DFT results

formula & system & functional & remark & effective number of nearest neighbors around W & maximum deviation of tungsten from its ideal crystallographic position [Å] & mean distance between beryllium and its coordinating neighbours [Å] & shortest nearest-neighbour bond length at Be sites [Å] & effective number of nearest neighbors around Be & maximum deviation of beryllium from its ideal crystallographic position [Å] \\
\hline
Be/W co-substituted rutile TiO$_2$ (1 Be and 1 W per 16 f.u., each replacing one Ti) & lowest arrangement found, stress-free, space group P1 & r2SCAN+rVV10 & not checked against measurements; the rutile cell is partly reconstructed; the rutile cell can't hold a distortion that may lower it & 5.3 & 0.20 & 1.640 & 1.594 & 3.8 & 1.56 \\